crystal	functional	remark	result
gas-phase reaction PtH(CH3)(CO)2 + H2 → PtH2(CO)2 + CH4	PW6B95-D3(BJ)//ωB97X-D3(BJ)	the same calculation in ωB97M-V missed its lab check on transition metals' reaction enthalpies	ΔH of reaction at 298 K -66.6 kJ mol⁻¹
the gas-phase protolysis TiFI3 + HI → TiI4 + HF	ωB97M-V//ωB97X-D3(BJ)	this method missed its lab check on transition metals' reaction enthalpies	ΔH of reaction at 298 K 40.7 kJ mol⁻¹; free enthalpy of reaction Δ_rG at 100 °C and 1 bar 50.0 kJ mol⁻¹; free enthalpy of reaction Δ_rG at 200 °C and 1 bar 53.1 kJ mol⁻¹; free enthalpy of reaction Δ_rG at 300 °C and 1 bar 56.3 kJ mol⁻¹; free enthalpy of reaction Δ_rG at 400 °C and 1 bar 59.6 kJ mol⁻¹
gas-phase reaction HfH2Cl2 + H2 → HfH3Cl + HCl	ωB97M-V//ωB97X-D3(BJ)	this method missed its lab check on transition metals' reaction enthalpies	ΔH of reaction at 298 K 204.3 kJ mol⁻¹; free enthalpy of reaction Δ_rG at 100 °C and 1 bar 196.9 kJ mol⁻¹; free enthalpy of reaction Δ_rG at 200 °C and 1 bar 194.9 kJ mol⁻¹; free enthalpy of reaction Δ_rG at 300 °C and 1 bar 193.0 kJ mol⁻¹; free enthalpy of reaction Δ_rG at 400 °C and 1 bar 191.3 kJ mol⁻¹
gas-phase reaction GeCl3NH2 + NH3 → GeCl2(NH2)2 + HCl	PW6B95-D3(BJ)//ωB97X-D3(BJ)	-	ΔH of reaction at 298 K 40.9 kJ mol⁻¹